At the DFT-r2SCAN level, BiGaPt2Hf2 (space group P-4m2, No. 115) shows a theoretical smallest direct gap of 0.772 eV.

At the DFT-HSE06 level, MgHg4STe4 (space group Imm2) shows a theoretical smallest direct gap of 0.296 eV.

At the HSE06@PBE level, SnZrLaKO6 (space group I-4, No. 82) (+2% biaxial strain in the (110) plane) shows a theoretical smallest direct gap of 5.621 eV.

According to DFT (LDA), C6F8O4 (space group P-1, No. 2) has a theoretical smallest direct gap of 3.026 eV.